Calculated properties

1. BaMg2O3 (P-3m1): r²SCAN density 5.09 g/cm³, energy above competing phases 331 meV/atom, cohesive energy 4.90 eV/atom
2. C5 Ti4 W1 (C2/m, monoclinic): r²SCAN density 7.14 g/cm³, energy above competing phases 15 meV/atom, cohesive energy 7.31 eV/atom, states at Fermi level 0.25 per eV per atom
3. HgIn4Te3 (P21/m): r2SCAN+rVV10 density 7.55 g/cm³, energy above competing phases 39 meV/atom, cohesive energy 2.65 eV/atom, states at Fermi level 0.37 per eV per atom
4. Pr7P5Te (Cmcm): r²SCAN density 5.69 g/cm³, energy above competing phases 9 meV/atom, states at Fermi level 0.37 per eV per atom
5. Nb7 O32 Si8 Ti1 (I-42m, tetragonal): HSE06 density 4.72 g/cm³, energy above competing phases 108 meV/atom
6. Ag2 Al1 In1 Te4 (I-4, tetragonal): r²SCAN density 5.57 g/cm³, energy above competing phases 0 meV/atom, cohesive energy 3.01 eV/atom
7. C15 O48 Pb1 Ti8 (P1, triclinic): r2SCANh density 2.93 g/cm³
8. Au1 Se4 Sn5 (I4/m, tetragonal): r2SCAN+rVV10 density 7.27 g/cm³, energy above competing phases 54 meV/atom, cohesive energy 3.55 eV/atom, states at Fermi level 0.28 per eV per atom
9. Ag1 Er1 Se2 (P2_12_12_1, orthorhombic): r²SCAN density 7.39 g/cm³, energy above competing phases 7 meV/atom [experiment: density = 7.32 g/cm³ (directly measured, not X-ray density)]
10. orthorhombic La2CoO4: r2SCAN+U density 6.83 g/cm³, energy above competing phases 13 meV/atom
11. Bi1 Ti1 (P4/nmm, tetragonal): r2SCAN+rVV10 density 8.80 g/cm³, energy above competing phases 38 meV/atom, cohesive energy 3.96 eV/atom, states at Fermi level 0.67 per eV per atom
12. Rb3InAs2 (Ibam): r2SCAN+rVV10 density 4.00 g/cm³, energy above competing phases -15 meV/atom, cohesive energy 2.46 eV/atom
13. Sc4FeAl3 (Im-3m): r²SCAN density 3.52 g/cm³, energy above competing phases 49 meV/atom, cohesive energy 4.30 eV/atom, states at Fermi level 0.47 per eV per atom
14. In1 Nb3 O9 (P2_1/m, monoclinic): r²SCAN density 5.70 g/cm³, energy above competing phases 63 meV/atom, cohesive energy 6.29 eV/atom
15. Ge3 Se1 Te2 (P-3m1, trigonal): r²SCAN density 6.12 g/cm³, energy above competing phases 87 meV/atom, cohesive energy 3.15 eV/atom
16. B1 Ca1 Ir1 (Pnma, orthorhombic): r²SCAN density 7.19 g/cm³, energy above competing phases 145 meV/atom, cohesive energy 5.64 eV/atom, states at Fermi level 0.44 per eV per atom
17. Ba3 N6 U2 (I4/mmm, tetragonal): r²SCAN density 7.75 g/cm³, energy above competing phases 39 meV/atom, cohesive energy 5.39 eV/atom
18. Co4 Pr1 Th1 (F-43m, cubic), no spin: r²SCAN density 10.87 g/cm³, states at Fermi level 0.979 per eV per atom
19. N1 V54 (P-4m2, tetragonal), no spin: r²SCAN density 6.35 g/cm³, cohesive energy 4.71 eV/atom, states at Fermi level 1.538 per eV per atom
20. O32 Re1 Se7 Te8 (P1, triclinic): r²SCAN density 4.97 g/cm³, energy above competing phases 72 meV/atom, cohesive energy 3.70 eV/atom
21. Ca1 Cd3 O4 (Cmmm, orthorhombic): r2SCAN+rVV10 density 7.03 g/cm³, energy above competing phases 3 meV/atom, cohesive energy 4.00 eV/atom
22. F16 Mn7 (C2/m, monoclinic): r2SCAN+U density 3.75 g/cm³, energy above competing phases 16 meV/atom
23. Co2 Ta1 Te2 (Pbam, orthorhombic): r2SCAN+rVV10 density 9.39 g/cm³, energy above competing phases 59 meV/atom, cohesive energy 4.92 eV/atom, states at Fermi level 0.43 per eV per atom
24. Co8Zn4Ga3Ge (C2/m): r²SCAN density 9.02 g/cm³, energy above competing phases 40 meV/atom, cohesive energy 3.58 eV/atom, states at Fermi level 0.39 per eV per atom
25. Mo1 Ru2 (Cmcm, orthorhombic): r²SCAN density 11.63 g/cm³, energy above competing phases 79 meV/atom, cohesive energy 6.04 eV/atom, states at Fermi level 0.95 per eV per atom
26. C3 Ga1 V4 (P6_3/mmc, hexagonal): GGA-PBEsol density 6.33 g/cm³, energy above competing phases -4 meV/atom, states at Fermi level 0.32 per eV per atom
27. Bi5 Te1 Y6 (C2/m, monoclinic): r2SCAN+rVV10 density 7.67 g/cm³, energy above competing phases -3 meV/atom, cohesive energy 4.68 eV/atom, states at Fermi level 0.21 per eV per atom
28. Sb4 Zr5 (I4/m, tetragonal): r²SCAN density 6.43 g/cm³, cohesive energy 4.94 eV/atom, states at Fermi level 0.745 per eV per atom
29. Ca2 Ge1 Pt6 (C2/m, monoclinic): r²SCAN density 13.55 g/cm³, energy above competing phases 18 meV/atom, cohesive energy 5.48 eV/atom, states at Fermi level 0.33 per eV per atom
30. Au1 Pb1 Pr1 (P6_3/mmc, hexagonal): r²SCAN density 11.24 g/cm³, energy above competing phases 133 meV/atom, states at Fermi level 0.32 per eV per atom
31. Li3Pt3As2 (I213): r²SCAN density 6.70 g/cm³, energy above competing phases 219 meV/atom, cohesive energy 3.91 eV/atom, states at Fermi level 0.22 per eV per atom
32. Mg2 N1 Sc6 (Fm-3m, cubic): r²SCAN density 2.90 g/cm³, energy above competing phases 33 meV/atom, cohesive energy 4.07 eV/atom, states at Fermi level 0.67 per eV per atom